Si, Si self-interstitial neighboring a substitutional Se atom (Si_i–Se_Si) | hybrid DFT (HSE06) (remark: Se_Si–Si_i(0) has rearranged away from the named sites) | binding energy E_b for p-type limit, E_F = E_v (energy released on pairing): 0.49 eV | binding energy E_b for E_F = E_v + E_g/2 (energy released on pairing): 2.74 eV | binding energy E_b for n-type limit, E_F = E_c (energy released on pairing): 3.19 eV | binding energy E_b for neutral pair from neutral constituents (energy released on pairing): 3.24 eV
hexagonal BN, Be replacing B (Be_B) | hybrid DFT (HSE06) | total magnetisation (charge state 0): 1 μB | total magnetisation (charge state -1): 0 μB
Fe4 O11 Sr4 in Cmmm | r²SCAN+U | net spin moment: 0.00 μ_B/atom
Al4 As3 Sb1 in P-43m, H at an interstitial site (H_i), in the growth that favours it most | r²SCAN+rVV10 with HSE06 band edges | energy of defect formation with the Fermi level at the gap centre: 1.77 eV
B2 Ir3 Lu1 in P6/mmm, (11-21) surface, outermost layer LuIr2B2, subsurface Ir | DFT (r2SCAN) | E_vac − E_F: 4.74 eV
rutile SnO2, oxygen divacancy (V_O–V_O) | hybrid DFT (HSE06) (remark: v_O–v_O(+4) may not be converged) | binding energy E_b for V_O^{2+} + V_O^{2+} -> (V_O-V_O)^{4+} (energy released on pairing): -0.91 eV
Ag2 Cu1 F8 Y1 in P-1, (001) surface, outermost layer a half layer of Cu, subsurface F | DFT (r2SCAN) | magnetization integrated within the sphere around each topmost Cu atom: 0.69 μB | magnetization integrated within the sphere around each topmost Ag atom: 0.34 μB
Co3 Ga4 in R-3m, (01-12) surface, outermost layer a half layer of Co, subsurface 2 Ga | DFT (r2SCAN) | specific surface energy: 1.56 J/m²
Bi10 Mo3 O24 in C2, neutral missing O atom (V_O), site 4c at 0.18 0.57 0.64, O-rich | DFT (r2SCAN) | formation energy of the unrelaxed defect: 3.84 eV | net magnetic moment change Δμ: 0.0 μB
MgPt3O6 in Cmmm, F on O's site, site 4j at 0 0.15 0.5, in equilibrium with the phases into which the crystal would decompose | r²SCAN with HSE06 band edges (remark: further charges may be stable) | energy of defect formation with the Fermi level at the gap centre: 2.20 eV
Cd1 Hg1 Mg2 S4 in I-42m, neutral missing S atom (V_S), S-rich | DFT (r2SCAN) | formation energy E_f: 2.65 eV
Sr2ZnGe2OS6 in P-421m, neutral Sr vacancy, Sr-rich | DFT (r2SCAN) | formation energy E_f: 7.36 eV
Ag2 Si2 Y1 in I4/mmm, hafnium dissolved at low concentration | DFT (r2SCAN) (remark: it replaces Y; with a chemical potential of -2.1 eV for the replaced atom) | enthalpy of solution from the pure element: 0.01 eV
As1 Ba1 K1 O4 in Pnma, (100) surface, outermost layer K, subsurface O, 2 O, As and BaO, from the bulk band edges | hybrid DFT (HSE06) | ionisation energy: 7.11 eV
Ag1 Cu2 P1 S4 in Pmn21, (010) surface, outermost layer 2 S, subsurface 2 Cu | DFT (r2SCAN) | specific surface energy: 0.21 J/m²
In3 Rh1 in P42/mnm, (100) surface, outermost layer RhIn2, subsurface RhIn2 | DFT (r2SCAN) | E_vac − E_F: 3.94 eV
Ge1 Se8 V4 in I-4m2, neutral missing Ge atom (Va_Ge), Ge-rich | DFT (r2SCAN) | formation energy E_f: 0.46 eV
Cd1 Cu2 S4 Si1 in Pmn21, (010) surface, outermost layer 2 S, subsurface 2 Cu | DFT (r2SCAN) | surface relaxation Δz of the outer S atoms (relative to the slab center, outward positive): 0.06 Å
Cu1 Er1 Sn1 in P63/mmc, (20-21) surface, outermost layer a half layer of Er, subsurface Sn | DFT (r2SCAN) | azimuthally averaged tensile surface stress: 0.9 N/m
Ag1 Mg2 Sr1 in Cmcm, neutral missing Sr atom (V_Sr), Sr-rich | DFT (r2SCAN) | formation energy of the unrelaxed defect: 2.21 eV | net magnetic moment change Δμ: 0.0 μB
zinc-blende BP in F-43m, B migration by the vacancy mechanism, charge: 3, path: the easiest | r²SCAN on a learned potential's paths | migration energy: 3.66 eV
Ag2 Ge1 O3 in Cmc21, (110) surface, outermost layer Ag, subsurface O | DFT (r2SCAN) | azimuthally averaged tensile surface stress: -0.5 N/m
Cd4 Mg1 Te5 in R3m, F replacing Te (F_Te), site 3a at 0 0 0.35 | hybrid DFT (HSE06) | (−/+) CTL above the VBM: 1.50 eV | (−/+) CTL below the CBM: 0.28 eV
In1 Nd1 Ni2 in Pmma, (100) surface, outermost layer a half layer of Ni, subsurface NdNiIn | DFT (r2SCAN) | E_vac − E_F: 3.67 eV